{"compound": "the gas-phase dissociative ionization e⁻ + SiCl(OH)2 → SiCl(OH) + OH⁺ + 2 e⁻", "method": "r²SCAN-D4//ωB97X-D3(BJ)", "remark": "not checked against measurements", "thermochemical threshold energy at 0 K [eV]": 16.63}
{"compound": "single tungsten adatom on Ru(0001) whose surface layer is a quarter Sn", "method": "transition-state theory on r²SCAN+rVV10 with PBEsol's prefactor", "remark": "not checked against measurements; the slab's magnetism may be an artefact; the added element's arrangement is assumed", "rate per path of hopping in the easiest direction (25 °C) [s⁻¹]": 1.4e-21, "rate per path of hopping in the easiest direction (100 °C) [s⁻¹]": 7.1e-15, "rate per path of hopping in the easiest direction (250 °C) [s⁻¹]": 3e-07, "rate per path of hopping in the easiest direction (400 °C) [s⁻¹]": 0.0051}
{"compound": "the gas-phase reaction SiH2Cl2 → SiHCl + HCl", "method": "rev-vdW-DF2//PBE0-D3(BJ)", "remark": "not checked against measurements", "reaction enthalpy at 298 K [kJ/mol]": 263.7}
{"compound": "SiH adsorbate on the Co/Si-terminated CoSi(100) facet", "method": "RPBE//rev-vdW-DF2", "remark": "the same calculation in rev-vdW-DF2 missed its lab check", "formation energy (against SiH4(g) and H2(g)) [eV]": -0.12}
{"compound": "the reaction H2* → 2 H* on Ir(111) precovered with 9.7 O per nm²", "system": "1.03 nm² cell", "method": "optB88-vdW//rev-vdW-DF2", "remark": "the same calculation in rev-vdW-DF2 missed its lab check on clean surfaces' barriers; the barrier may be too high, as the path starts above the reactants' lowest state; a stray imaginary mode, so a lower structure may lie near; the layer rearranges into a higher form than its reference, and a lower one may exist; the search may have missed a lower arrangement of the layer; DFT didn't follow the whole path; the clean surface's value is doubtful", "energy of the transition state less that on the clean surface, both relative to the gas [eV]": 0.36}
{"compound": "β-trisilicon tetranitride", "system": "hydrogen at an interstitial site, charge 0, spin 1/2, about C3h symmetry, nucleus: H with 3 N at 2.43 to 2.44 Å and 3 Si at 2.68 to 2.69 Å, part of the defect and with the most spin", "method": "DD-PBE0 on HSE06 geometries", "remark": "this charge is never the stable one", "isotropic ¹H hyperfine coupling a [MHz]": 1375, "axial ¹H hyperfine coupling b (A∥ = a + 2b) [MHz]": 1.20, "net spin on the atom (in its Voronoi cell) [electrons]": 0.812}
{"compound": "free-standing 2H-MoTe₂ monolayer with an adsorbed In atom", "method": "rev-vdW-DF2", "remark": "such values missed their lab check", "transition level above valence band (+1/0) [eV]": 0.79, "transition level below conduction band (+1/0) [eV]": 0.32, "transition level relative to the vacuum level (+1/0) [eV]": -4.29, "transition level above valence band (0/-1) [eV]": 1.40, "transition level below conduction band (0/-1) [eV]": -0.29, "transition level relative to the vacuum level (0/-1) [eV]": -3.68}
{"compound": "aqueous cleavage of the Ge-O bond of GeH(GeH3)2-OH (a cluster model of germanium) by HF2⁻", "system": "3 additional explicit water molecules, 1 M etchant, associative mechanism", "method": "PBE0-D3(BJ)/SMD//B3LYP-D4", "remark": "this method missed its lab check", "Gibbs energy of the reactant complex relative to the separated reactants (25 °C) [kJ/mol]": 19.0, "Gibbs energy of the first transition state relative to the separated reactants (Ge-F forms and 2 H transfers, 25 °C) [kJ/mol]": 48.4, "Gibbs energy of the first intermediate relative to the separated reactants (adduct, 25 °C) [kJ/mol]": 43.0, "Gibbs energy of the second transition state relative to the separated reactants (2 H transfers, 25 °C) [kJ/mol]": 52.9, "Gibbs energy of the second intermediate relative to the separated reactants (adduct, 25 °C) [kJ/mol]": 30.0, "Gibbs energy of the product complex relative to the separated reactants (25 °C) [kJ/mol]": 22.0}
{"compound": "pristine copper (111) substrate", "system": "Cl atom (bonded to Hf) of intact adsorbed HfCl4, coverage = 1.14/nm2", "method": "PBEsol ΔSCF on r²SCAN+rVV10 geometries", "remark": "not checked against measurements", "core-level Cl 2p3/2 binding-energy shift (relative to Cl bonded to Hf in gaseous HfCl4, after adding the adsorbate-free surface's work function) [eV]": -2.75}
{"compound": "zinc blende AlN doped with 41.7% Gd on the cation sites", "system": "zero pressure, one Al₂₈Gd₂₀N₄₈ SQS", "method": "HSE06 on r²SCAN+rVV10 geometries", "remark": "not checked against measurements", "energy relative to the wurtzite phase [meV per formula unit]": 87.2}
{"compound": "quartz-type germanium(IV) oxide", "system": "hydrogen at an interstitial site, charge 0, spin 1/2, about C1 symmetry, nucleus: O with 2 Ge at 1.73 to 1.78 Å, 1.78 Å from the atom with the most spin", "method": "r²SCAN on HSE06 geometries", "remark": "this charge is never the stable one", "quadrupole coupling eQVzz/h of ¹⁷O [MHz]": -7.25, "net spin on the atom (in its Voronoi cell) [electrons]": 0.040}
{"compound": "gas-phase dissociative ionization e⁻ + SbH2(SiMe3) → SbH(SiMe3) + H⁺ + 2 e⁻", "method": "r²SCAN-D4//ωB97X-D3(BJ)", "remark": "not checked against measurements", "thermochemical threshold energy at 0 K [eV]": 16.32}
{"compound": "Mg-doped m-HfO₂ (P21/c), 3.12 cat% Mg, with 1.56% compensating O vacancies", "system": "in-plane lattice fixed to the polar phase's (111) plane at +2% biaxial strain, most stable orientation of this phase, one Hf₃₁MgO₆₃ special quasirandom structure", "method": "DFT-PBEsol", "remark": "not checked against measurements", "shortest edge of the pseudocubic cell [Å]": 4.934, "middle edge of the pseudocubic cell [Å]": 5.092, "longest edge of the pseudocubic cell [Å]": 5.299}
{"compound": "diamond-cubic germanium", "system": "carbon-vacancy complex, net magnetization 2 μB (q = -2), 1 μB (q = -3)", "method": "DD-r²SCAN", "remark": "the spin is unsure; less sure for a partly filled level; depends on the cell's size; from an extrapolated curve; such barriers missed their lab check, and real ones can be far lower", "classical capture barrier from the configuration-coordinate curves (electron capture at charge -2) [eV]": 0.01}
{"compound": "wurtzite ZnO(101̄0) (initially clean) at a coverage of 6.0 HBr/nm²", "system": "removal of one surface atom as ZnBr2(g), in-plane supercell area: 1.34 nm2", "method": "rev-vdW-DF2//r²SCAN+rVV10", "remark": "not checked against measurements; a rebuilt layer, which a real surface needn't reach; an upper bound", "removal energy (at the easiest site found, with any ligands taken from the surface) [eV]": 1.27}
{"compound": "gas-phase dissociation NiMe2⁻ → NiMe⁻ + CH3", "method": "ωB97M-V//ωB97X-D3(BJ)", "remark": "not checked against measurements; a ground state's spin is unsure", "dissociation energy at 0 K [eV]": 3.05}
{"compound": "α-aluminum(III) oxide", "system": "pair made of hydrogen at an interstitial site and aluminum-site calcium, charge 0, C1 symmetry, local vibrational mode: the highest of 2, mainly a stretch of O-H", "method": "PBEsol at r²SCAN's lattice", "harmonic wavenumber [cm-1]": 3131}
{"compound": "bond cleavage in adsorbed SiHBr yielding SiH* + Br* on the Mo/Si termination of tetragonal MoSi₂(110)", "method": "optB88-vdW//rev-vdW-DF2", "remark": "the same calculation in rev-vdW-DF2 missed its lab check", "activation barrier from the adsorbed reactant [eV]": 0.14}
{"compound": "low-density non-crystalline InGaZnO₄ (mass density 5.24 g/cm³)", "system": "O atom (bonded to 2 In and 1 Ga at 1.79 to 2.12 Å), undefected host, quenched structure no. 3", "method": "r²SCAN with semicore states", "remark": "such values missed their lab check; a learned potential made the glass", "quadrupole coupling C_Q of ¹⁷O [MHz]": 5.07}
{"compound": "beta-gallium sesquioxide", "system": "gallium-site magnesium, octahedral Ga site, -1 charge state, free-carrier scattering neglected, defect concentration 1×10²⁰ cm⁻³", "method": "r²SCAN + T-matrix and Boltzmann transport", "remark": "this method missed its lab check on dopants that give free carriers; the defect's scattering is probably a little low", "mean phonon-defect scattering rate from the force-constant change alone (1.5 THz) [ns⁻¹]": 0.15, "mean phonon-defect scattering rate from the force-constant change alone (2 THz) [ns⁻¹]": 0.63, "mean phonon-defect scattering rate from the force-constant change alone (3 THz) [ns⁻¹]": 3.0, "mean phonon-defect scattering rate from the force-constant change alone (4 THz) [ns⁻¹]": 10, "mean phonon-defect scattering rate from the force-constant change alone (6 THz) [ns⁻¹]": 17}
{"compound": "TaCp adsorbed on N-terminated ε-TaN(10-11)", "method": "optB88-vdW//rev-vdW-DF2", "remark": "the same calculation in rev-vdW-DF2 missed its lab check", "formation energy (against Ta(s), CH4(g) and H2(g)) [eV]": 3.89}
{"compound": "(101) surface of α-cristobalite SiO₂ with a single-silanol density of 4.9 nm⁻²", "system": "etch step (*O)SiF3 + MeOH(g) → *OH + SiF3(OCH3)(g) (MeOH breaking the last Si-O back bond; once the site has reacted with 2 HF), lateral cell size: 1.63 nm²", "method": "RPBE//r²SCAN+rVV10", "remark": "r2SCAN+rVV10 missed its lab check on barriers; a higher saddle may lie on the way; the saddle covers only a later part of the step", "activation barrier (from the adsorbed state) [eV]": 2.01, "transition-state energy (relative to the separated reactants) [eV]": 1.70}
{"compound": "amorphous GaZnO_x (Ga/Zn = 5/1)", "system": "O atom (bonded to 3 Ga; 3.08 Å from the defect) at an O vacancy holding one H (charge +1; as H on metal; the missing O was bonded to 3 Ga; nearest metals Ga at 1.8 Å, Ga at 2.0 Å, Ga at 2.0 Å, Zn at 3.2 Å and Ga at 3.4 Å)", "method": "DFT-r2SCAN", "remark": "not checked against measurements; a learned potential made the glass; includes a lasting rearrangement of the glass; without the cell's charged background, about 0.2 eV higher per unit of positive charge; with the core hole its sign may differ", "initial-state O 1s binding-energy shift (relative to its element's mean in the defect-free film) [eV]": -0.32, "initial-state O 1s binding-energy shift (relative to the same atom without the defect) [eV]": 0.15}
{"compound": "Ti(CH₃)₂* dissociation into Ti(CH₂)(CH₃)* and H* on the Si-terminated C49-TiSi₂(021) surface (a < c < b)", "method": "optB88-vdW//rev-vdW-DF2", "remark": "this method puts whole depositions too far uphill; a bond is so stretched that an adsorbate may be little more than its pieces", "reaction energy (each species adsorbed separately) [eV]": -0.24}